Computed values

With DFT (r2SCAN), we obtain for In2 O6 Pb1 Rb2 (No. 12) a ΔEf of -1.60 eV atom⁻¹.